Calculated properties

Mo replacing Sc at the Σ11(113)[11̄0] symmetric tilt GB of L1_2-Al₃Sc (most stable site, one solute atom per 1.11 nm²) was studied in r2SCAN, where its smallest Mo-Al spacing around the Mo solute equals 2.65 Å, its smallest Mo-Sc spacing around the Mo solute equals 2.95 Å, its net Bader charge of the Mo solute equals -1.88 e and its Voronoi atomic volume of segregated Mo equals 16.7 Å^3.